Simulation summary

We ran r²SCAN on H at an interstitial site in amorphous In-Sn oxide (In:Sn = 9:1 at. ratio) (mean across O sites with 3 In in the first coordination shell) (remark: a learned potential made the glass; not checked against measurements) and found that its energy relative to the average O site (charge +1) is -0.31 eV.